Compound & Space group & System & Method & Remark & Result \\
\hline
Ba$_{2}$PdS & Imma & - & HSE06 & - & density 5.073 g/cm³; mean distance to the nearest neighbour 3.212 Å; lattice constant a 9.117 Å; lattice constant b 12.93 Å; lattice constant c 9.174 Å \\
CsInAs & C2/m & - & MACE-MPA-0 (machine-learned potential) & - & formation energy -0.42 eV/atom \\
ordered Zr$_{0.5}$Ti$_{0.5}$O$_{2}$ & P2$_{1}$ & +2.25% shear strain between [010] and [001] & rigid-ion Morse (force field) & doubtful & energy relative to the unstrained cell 2.107 meV/atom; shear stress 2.799 GPa \\
CuNi$_{3}$Sn$_{3}$ & Cm & - & r2SCAN & - & mean distance from the Cu site to its 12 nearest neighbours 2.907 Å \\
Sc$_{5}$CoGa$_{4}$ & P4/mmm & -2% biaxial strain in the (001) plane & PBEsol & - & lattice constant a 3.138 Å; lattice constant c 17.57 Å; density 5.402 g/cm³; mean distance to the nearest neighbour 2.810 Å; shortest distance from Ga to its first shell of neighbours 2.862 Å; longest distance from Ga to its first shell of neighbours 3.654 Å \\
Hf$_{3}$PdCu$_{2}$Zn$_{3}$ & P$\bar{6}$2m & - & WC & - & density of states within about 0.2 eV of the Fermi level 0.692 states/eV per atom \\
ordered Cs$_{0.5}$Rb$_{0.5}$InBr$_{2}$ & C2 & C2 order with 67% unlike pairs & PET-MAD-S 1.6 (machine-learned potential) & - & energy relative to the C2 order with 100% unlike pairs -2.516 meV/atom \\
CoAu$_{7}$ & Fm$\bar{3}$m & - & HSE12 & not the ground state & volume 17.1 Å³/atom \\
ZrPt$_{2}$Se$_{3}$Te$_{3}$ & P31m & - & r2SCAN+D3(BJ) & - & volume 26.7 Å³/atom \\
carbon dioxide & Cmce & at 1 GPa & SOGGA11 & - & hole mass (harmonic mean over directions) 2.966 m_e \\
Ir3RhPt2 & P3m1 & - & MACE-MPA-0 (machine-learned potential) & - & volume 14.8 Å³/atom \\
InGeO$_{3}$ & P$\bar{3}$1m & - & r2SCAN & - & elastic constant C13 70.53 GPa; elastic constant C33 151.9 GPa; elastic constant C44 34.76 GPa; Poisson's ratio (Hill average) 0.315; longitudinal speed of sound in a polycrystal 5.810 km/s; transverse speed of sound in a polycrystal 3.019 km/s \\